DFT results

formula & symmetry & method & result \\
\hline
Hf3Zr3NiBi2 & P-62m & r2SCAN & ε″ (interband, 3 eV) 13; ε″ (interband, 5 eV) 10 \\
intermetallic ScHf$_{3}$Pt$_{12}$ & No. 123 & r2SCAN & ε″ (interband, 0.5 eV) 13; ε″ (interband, 0.75 eV) 13; ε″ (interband, 1 eV) 11; ε″ (interband, 1.25 eV) 14; ε″ (interband, 1.5 eV) 20; ε″ (interband, 2 eV) 38 \\
intermetallic Sc$_{4}$HfIn$_{5}$ & No. 123 & r2SCAN & ε″ (interband, 0.5 eV) 43; ε″ (interband, 0.75 eV) 29; ε″ (interband, 1 eV) 24; ε″ (interband, 1.25 eV) 17; ε″ (interband, 1.5 eV) 14; ε″ (interband, 2 eV) 17 \\
Sr$_{2}$Pd$_{6}$Sb (strontium palladium antimonide) & No. 12 & r2SCAN & ε″ (interband, 3 eV) 9.5; ε″ (interband, 5 eV) 5.3 \\
intermetallic ScAg$_{4}$Sn & No. 191 & r2SCAN & ε″ (interband, 3 eV) 11; ε″ (interband, 5 eV) 5.5 \\
intermetallic Mg$_{3}$Ir$_{2}$CuIn$_{3}$ & No. 189 & r2SCAN & ε″ (interband, 3 eV) 13; ε″ (interband, 5 eV) 5.9 \\
intermetallic YPt$_{2}$Cu & No. 123 & r2SCAN & ε″ (interband, 3 eV) 14; ε″ (interband, 5 eV) 8.4 \\
HoAgSn & P63mc & r2SCAN & ε″ (interband, 3 eV) 13; ε″ (interband, 5 eV) 8.1 \\
ScHfAu6 & C2/m & r2SCAN & ε″ (interband, 0.5 eV) 59; ε″ (interband, 0.75 eV) 47; ε″ (interband, 1 eV) 39; ε″ (interband, 1.25 eV) 22; ε″ (interband, 1.5 eV) 16; ε″ (interband, 2 eV) 11 \\
SrAgGe (strontium silver germanide) & No. 187 & r2SCAN & ε″ (interband, 0.5 eV) 13; ε″ (interband, 0.75 eV) 18; ε″ (interband, 1 eV) 11; ε″ (interband, 1.25 eV) 2.9; ε″ (interband, 1.5 eV) 1.8; ε″ (interband, 2 eV) 18 \\
SrRhPdSb$_{2}$ (strontium rhodium palladium antimonide) & No. 129 & r2SCAN & ε″ (interband, 3 eV) 6.4; ε″ (interband, 5 eV) 7.2 \\
intermetallic ZnIn$_{2}$Ga$_{9}$ & No. 123 & r2SCAN & ε″ (interband, 0.5 eV) 228; ε″ (interband, 0.75 eV) 117; ε″ (interband, 1 eV) 68; ε″ (interband, 1.25 eV) 57; ε″ (interband, 1.5 eV) 40; ε″ (interband, 2 eV) 25 \\
intermetallic NiGaAl$_{4}$ & No. 141 & r2SCAN & ε″ (interband, 3 eV) 32; ε″ (interband, 5 eV) 7.3 \\
intermetallic YZrNi$_{4}$ & No. 216 & r2SCAN & ε″ (interband, 0.5 eV) 60; ε″ (interband, 0.75 eV) 82; ε″ (interband, 1 eV) 38; ε″ (interband, 1.25 eV) 40; ε″ (interband, 1.5 eV) 51; ε″ (interband, 2 eV) 26 \\
Pd6Au2Si & Amm2 & r2SCAN & ε″ (interband, 0.5 eV) 84; ε″ (interband, 0.75 eV) 42; ε″ (interband, 1 eV) 36; ε″ (interband, 1.25 eV) 32; ε″ (interband, 1.5 eV) 26; ε″ (interband, 2 eV) 18 \\
BaY$_{2}$Si$_{6}$ (barium yttrium silicide) & No. 191 & r2SCAN & ε″ (interband, 0.5 eV) 68; ε″ (interband, 0.75 eV) 65; ε″ (interband, 1 eV) 54; ε″ (interband, 1.25 eV) 45; ε″ (interband, 1.5 eV) 30; ε″ (interband, 2 eV) 15 \\
intermetallic Sr$_{2}$Ga$_{2}$Al$_{3}$ & No. 12 & r2SCAN & ε″ (interband, 0.5 eV) 30; ε″ (interband, 0.75 eV) 21; ε″ (interband, 1 eV) 20; ε″ (interband, 1.25 eV) 19; ε″ (interband, 1.5 eV) 22; ε″ (interband, 2 eV) 22 \\
Nb2PdSe4S2 & C2/m & r2SCAN+rVV10 & ε″ (interband, 0.5 eV) 5.2; ε″ (interband, 0.75 eV) 3.8; ε″ (interband, 1 eV) 6.4; ε″ (interband, 1.25 eV) 5.0; ε″ (interband, 1.5 eV) 4.4; ε″ (interband, 2 eV) 9.0 \\
intermetallic Ag$_{6}$Zn$_{7}$ & No. 166 & r2SCAN & ε″ (interband, 3 eV) 12; ε″ (interband, 5 eV) 3.2 \\
intermetallic LaScMgGa & No. 216 & r2SCAN & ε″ (interband, 0.5 eV) 7.7; ε″ (interband, 0.75 eV) 34; ε″ (interband, 1 eV) 39; ε″ (interband, 1.25 eV) 27; ε″ (interband, 1.5 eV) 25; ε″ (interband, 2 eV) 26 \\
intermetallic TaNbMn$_{2}$ & No. 123 & r2SCAN & ε″ (interband, 0.5 eV) 1.5; ε″ (interband, 0.75 eV) 1.6; ε″ (interband, 1 eV) 9.5; ε″ (interband, 1.25 eV) 22; ε″ (interband, 1.5 eV) 33; ε″ (interband, 2 eV) 39 \\
Nb6NiIr & Pm-3 & r2SCAN & ε″ (interband, 0.5 eV) 127; ε″ (interband, 0.75 eV) 78; ε″ (interband, 1 eV) 71; ε″ (interband, 1.25 eV) 60; ε″ (interband, 1.5 eV) 49; ε″ (interband, 2 eV) 37 \\
intermetallic SrAu$_{3}$In$_{4}$ & No. 123 & r2SCAN & ε″ (interband, 0.5 eV) 51; ε″ (interband, 0.75 eV) 48; ε″ (interband, 1 eV) 37; ε″ (interband, 1.25 eV) 28; ε″ (interband, 1.5 eV) 21; ε″ (interband, 2 eV) 18 \\
CaPd$_{5}$Ge$_{2}$ (calcium palladium germanide) & No. 71 & r2SCAN & ε″ (interband, 0.5 eV) 49; ε″ (interband, 0.75 eV) 44; ε″ (interband, 1 eV) 35; ε″ (interband, 1.25 eV) 30; ε″ (interband, 1.5 eV) 27; ε″ (interband, 2 eV) 18 \\
intermetallic Sc$_{2}$Zn$_{3}$In$_{3}$ & No. 6 & r2SCAN & ε″ (interband, 3 eV) 16; ε″ (interband, 5 eV) 8.7 \\
intermetallic Zn$_{3}$Al$_{2}$ & No. 70 & r2SCAN & ε″ (interband, 3 eV) 11; ε″ (interband, 5 eV) 1.5 \\
YPd5P & P4/mmm & r2SCAN & ε″ (interband, 0.5 eV) 18; ε″ (interband, 0.75 eV) 15; ε″ (interband, 1 eV) 17; ε″ (interband, 1.25 eV) 27; ε″ (interband, 1.5 eV) 35; ε″ (interband, 2 eV) 29 \\
intermetallic TiNb$_{4}$Tc$_{5}$ & No. 123 & r2SCAN & ε″ (interband, 0.5 eV) 22; ε″ (interband, 0.75 eV) 21; ε″ (interband, 1 eV) 15; ε″ (interband, 1.25 eV) 19; ε″ (interband, 1.5 eV) 32; ε″ (interband, 2 eV) 44 \\
La$_{2}$Ir$_{5}$P$_{3}$ (lanthanum iridium phosphide) & No. 72 & r2SCAN & ε″ (interband, 0.5 eV) 68; ε″ (interband, 0.75 eV) 43; ε″ (interband, 1 eV) 30; ε″ (interband, 1.25 eV) 26; ε″ (interband, 1.5 eV) 23; ε″ (interband, 2 eV) 18 \\
BaPt$_{2}$Ge$_{2}$ (barium platinum germanide) & No. 139 & r2SCAN & ε″ (interband, 3 eV) 7.4; ε″ (interband, 5 eV) 5.5 \\
IrTeSe$_{2}$ & No. 1 & r2SCAN & ε″ (interband, 3 eV) 14; ε″ (interband, 5 eV) 7.0 \\
Y8IrGe3Te4 & R-3m & r2SCAN+rVV10 & ε″ (interband, 3 eV) 12; ε″ (interband, 5 eV) 10 \\